We ran r2SCAN+rVV10 on Ba<sub>2</sub>AlSbAs (space group #11) and found that its mean atoms-in-molecules (AIM) basin volume for Ba is 31.0 Å3, its mean atoms-in-molecules (AIM) basin volume for Al is 16.9 Å3, its mean atoms-in-molecules (AIM) basin volume for Sb is 54.9 Å3 and its mean atoms-in-molecules (AIM) basin volume for As is 41.3 Å3.
We ran r2SCAN+rVV10 on Y<sub>6</sub>IrSb<sub>2</sub> (space group #189) and found that its mean atoms-in-molecules (AIM) basin volume for Y is 19.4 Å3, its mean atoms-in-molecules (AIM) basin volume for Ir is 42.2 Å3 and its mean atoms-in-molecules (AIM) basin volume for Sb is 42.5 Å3.
We ran r2SCAN meta-GGA on AgAuTe<sub>2</sub> (space group #123) and found that its mean atoms-in-molecules (AIM) basin volume for Ag is 19.2 Å3, its mean atoms-in-molecules (AIM) basin volume for Au is 22.9 Å3 and its mean atoms-in-molecules (AIM) basin volume for Te is 27.5 Å3.
We ran r2SCAN+U+rVV10 on NiZrBr<sub>6</sub> (space group #162) and found that its mean atoms-in-molecules (AIM) basin volume for Ni is 11.1 Å3, its mean atoms-in-molecules (AIM) basin volume for Zr is 12.5 Å3 and its mean atoms-in-molecules (AIM) basin volume for Br is 35.1 Å3.
When RuBr<sub>2</sub>Cl<sub>2</sub> (space group #65) is calculated with r2SCAN+rVV10, the mean atoms-in-molecules (AIM) basin volume for Ru is 13.5 Å3, the mean atoms-in-molecules (AIM) basin volume for Br is 28.4 Å3 and the mean atoms-in-molecules (AIM) basin volume for Cl is 27.4 Å3.
When Na<sub>4</sub>VO<sub>4</sub>(OH) (space group #62) is calculated with r2SCAN meta-GGA, the mean atoms-in-molecules (AIM) basin volume for Na is 8.4 Å3, the mean atoms-in-molecules (AIM) basin volume for V is 7.6 Å3, the mean atoms-in-molecules (AIM) basin volume for O is 18.3 Å3 and the mean atoms-in-molecules (AIM) basin volume for H is 3.5 Å3.
When Zr3Cu4Ge2 (space group P-62m) is calculated with r2SCAN meta-GGA, the mean atoms-in-molecules (AIM) basin volume for Zr is 14.5 Å3, the mean atoms-in-molecules (AIM) basin volume for Cu is 14.5 Å3 and the mean atoms-in-molecules (AIM) basin volume for Ge is 20.3 Å3.
When RuSb<sub>4</sub> (space group #15) is calculated with r2SCAN+rVV10, the mean atoms-in-molecules (AIM) basin volume for Ru is 19.8 Å3 and the mean atoms-in-molecules (AIM) basin volume for Sb is 27.9 Å3.
When Ba<sub>2</sub>Au<sub>7</sub>Ga (space group #115) is calculated with r2SCAN meta-GGA, the mean atoms-in-molecules (AIM) basin volume for Ba is 26.2 Å3, the mean atoms-in-molecules (AIM) basin volume for Au is 24.6 Å3 and the mean atoms-in-molecules (AIM) basin volume for Ga is 18.5 Å3.
We ran r2SCAN meta-GGA on NbIr (space group #11) and found that its mean atoms-in-molecules (AIM) basin volume for Nb is 12.7 Å3 and its mean atoms-in-molecules (AIM) basin volume for Ir is 19.4 Å3.
When Nb6RuAl (space group Pm-3) is calculated with r2SCAN meta-GGA, the mean atoms-in-molecules (AIM) basin volume for Nb is 16.7 Å3, the mean atoms-in-molecules (AIM) basin volume for Ru is 21.4 Å3 and the mean atoms-in-molecules (AIM) basin volume for Al is 15.4 Å3.
When Sr<sub>6</sub>PdN (space group #12) is calculated with r2SCAN+rVV10, the mean atoms-in-molecules (AIM) basin volume for Sr is 38.0 Å3, the mean atoms-in-molecules (AIM) basin volume for Pd is 53.6 Å3 and the mean atoms-in-molecules (AIM) basin volume for N is 23.6 Å3.
When GdSeI (space group #59) is calculated with r2SCAN+rVV10, the mean atoms-in-molecules (AIM) basin volume for Gd is 17.8 Å3, the mean atoms-in-molecules (AIM) basin volume for Se is 37.5 Å3 and the mean atoms-in-molecules (AIM) basin volume for I is 51.7 Å3.
We ran r2SCAN meta-GGA on Na3LuSi2O7 (space group P63/m) and found that its mean atoms-in-molecules (AIM) basin volume for Na is 9.1 Å3, its mean atoms-in-molecules (AIM) basin volume for Lu is 12.2 Å3, its mean atoms-in-molecules (AIM) basin volume for Si is 2.8 Å3 and its mean atoms-in-molecules (AIM) basin volume for O is 17.8 Å3.
We ran r2SCAN+rVV10 on LaMnInS3 (space group P21/m) and found that its mean atoms-in-molecules (AIM) basin volume for La is 20.9 Å3, its mean atoms-in-molecules (AIM) basin volume for Mn is 13.1 Å3, its mean atoms-in-molecules (AIM) basin volume for In is 29.5 Å3 and its mean atoms-in-molecules (AIM) basin volume for S is 28.2 Å3.
We ran r2SCAN meta-GGA on Ca<sub>5</sub>MgZn<sub>2</sub> (space group #140) and found that its mean atoms-in-molecules (AIM) basin volume for Ca is 19.2 Å3, its mean atoms-in-molecules (AIM) basin volume for Mg is 68.8 Å3 and its mean atoms-in-molecules (AIM) basin volume for Zn is 43.7 Å3.
When CuC<sub>4</sub>N<sub>10</sub>H<sub>10</sub>Cl<sub>2</sub> (space group #2) is calculated with r2SCAN+rVV10, the mean atoms-in-molecules (AIM) basin volume for Cu is 10.7 Å3, the mean atoms-in-molecules (AIM) basin volume for C is 7.3 Å3, the mean atoms-in-molecules (AIM) basin volume for N is 12.0 Å3, the mean atoms-in-molecules (AIM) basin volume for H is 4.8 Å3 and the mean atoms-in-molecules (AIM) basin volume for Cl is 29.8 Å3.
When Ga<sub>3</sub>Al<sub>2</sub> (space group #43) is calculated with r2SCAN meta-GGA, the mean atoms-in-molecules (AIM) basin volume for Ga is 20.0 Å3 and the mean atoms-in-molecules (AIM) basin volume for Al is 13.5 Å3.
We ran r2SCAN+rVV10 on Pt<sub>3</sub>P<sub>2</sub>S<sub>8</sub> (space group #164) and found that its mean atoms-in-molecules (AIM) basin volume for Pt is 20.3 Å3, its mean atoms-in-molecules (AIM) basin volume for P is 11.0 Å3 and its mean atoms-in-molecules (AIM) basin volume for S is 26.5 Å3.
We ran r2SCAN+rVV10 on La4IrPS2 (space group P2/m) and found that its mean atoms-in-molecules (AIM) basin volume for La is 22.1 Å3, its mean atoms-in-molecules (AIM) basin volume for Ir is 32.8 Å3, its mean atoms-in-molecules (AIM) basin volume for P is 31.2 Å3 and its mean atoms-in-molecules (AIM) basin volume for S is 29.6 Å3.
We ran r2SCAN meta-GGA on Mg8Rh2Au (space group C2/m) and found that its mean atoms-in-molecules (AIM) basin volume for Mg is 7.0 Å3, its mean atoms-in-molecules (AIM) basin volume for Rh is 47.3 Å3 and its mean atoms-in-molecules (AIM) basin volume for Au is 47.2 Å3.
We ran r2SCAN meta-GGA on WCr<sub>2</sub>Rh<sub>9</sub> (space group #160) and found that its mean atoms-in-molecules (AIM) basin volume for W is 12.9 Å3, its mean atoms-in-molecules (AIM) basin volume for Cr is 9.7 Å3 and its mean atoms-in-molecules (AIM) basin volume for Rh is 14.7 Å3.
We ran r2SCAN meta-GGA on ScNiPt<sub>6</sub> (space group #123) and found that its mean atoms-in-molecules (AIM) basin volume for Sc is 8.9 Å3, its mean atoms-in-molecules (AIM) basin volume for Ni is 10.1 Å3 and its mean atoms-in-molecules (AIM) basin volume for Pt is 16.9 Å3.
When AcCH (space group #12) is calculated with r2SCAN meta-GGA, the mean atoms-in-molecules (AIM) basin volume for Ac is 26.4 Å3, the mean atoms-in-molecules (AIM) basin volume for C is 16.3 Å3 and the mean atoms-in-molecules (AIM) basin volume for H is 12.2 Å3.
We ran r2SCAN meta-GGA on SrPt2P (space group P6222) and found that its mean atoms-in-molecules (AIM) basin volume for Sr is 17.6 Å3, its mean atoms-in-molecules (AIM) basin volume for Pt is 22.6 Å3 and its mean atoms-in-molecules (AIM) basin volume for P is 16.6 Å3.
We ran r2SCAN meta-GGA on Ca<sub>5</sub>In (space group #12) and found that its mean atoms-in-molecules (AIM) basin volume for Ca is 30.2 Å3 and its mean atoms-in-molecules (AIM) basin volume for In is 64.2 Å3.
We ran r2SCAN meta-GGA on Pt<sub>6</sub>Ag<sub>5</sub> (space group #12) and found that its mean atoms-in-molecules (AIM) basin volume for Pt is 17.0 Å3 and its mean atoms-in-molecules (AIM) basin volume for Ag is 14.8 Å3.
We ran r2SCAN meta-GGA on Cu<sub>2</sub>NiS<sub>3</sub> (space group #44) and found that its mean atoms-in-molecules (AIM) basin volume for Cu is 12.6 Å3, its mean atoms-in-molecules (AIM) basin volume for Ni is 11.9 Å3 and its mean atoms-in-molecules (AIM) basin volume for S is 21.5 Å3.
When La<sub>6</sub>Pt<sub>2</sub>In (space group #12) is calculated with r2SCAN meta-GGA, the mean atoms-in-molecules (AIM) basin volume for La is 27.2 Å3, the mean atoms-in-molecules (AIM) basin volume for Pt is 29.7 Å3 and the mean atoms-in-molecules (AIM) basin volume for In is 46.3 Å3.
When TlBi2PuO8 (space group C2/m) is calculated with r2SCAN meta-GGA, the mean atoms-in-molecules (AIM) basin volume for Tl is 18.6 Å3, the mean atoms-in-molecules (AIM) basin volume for Bi is 18.6 Å3, the mean atoms-in-molecules (AIM) basin volume for Pu is 13.3 Å3 and the mean atoms-in-molecules (AIM) basin volume for O is 15.2 Å3.
When D023-vanadium trialuminide is calculated with r2SCAN meta-GGA, the mean atoms-in-molecules (AIM) basin volume for V is 14.6 Å3 and the mean atoms-in-molecules (AIM) basin volume for Al is 14.4 Å3.
We ran r2SCAN+rVV10 on Rb<sub>2</sub>SrCeS<sub>4</sub> (space group #10) and found that its mean atoms-in-molecules (AIM) basin volume for Rb is 28.5 Å3, its mean atoms-in-molecules (AIM) basin volume for Sr is 18.8 Å3, its mean atoms-in-molecules (AIM) basin volume for Ce is 19.1 Å3 and its mean atoms-in-molecules (AIM) basin volume for S is 35.1 Å3.